Simulation summary

AlTi in P4/mmm, #123, superlattice intrinsic stacking fault (SISF) on (111), offset by 1/6[11-2], ε_⊥ = −3% (compressive), with the work term at fixed normal stress; DFT-r2SCAN (remark: rough); expansion normal to the fault plane: -0.04 Å
Pd in Fm-3m, intrinsic stacking fault on (111), under 3% compressive strain along the plane's normal, counting the work against that constant stress; DFT-r2SCAN (remark: rough); expansion normal to the fault plane: 0.04 Å
random fcc Al0.833Mg0.167 alloy with an intrinsic stacking fault on (111), segregation not included; DFT-r2SCAN (remark: rough); dilation normal to the fault plane: 0.05 Å
BAs in F-43m, #216, (111) coherent twin boundary, rotation twin, 3% tensile strain normal to the plane, including the work done against that constant stress; DFT-r2SCAN; expansion normal to the fault plane: 0.015 Å; electron potential-energy step across the fault, towards the cation face: -0.016 eV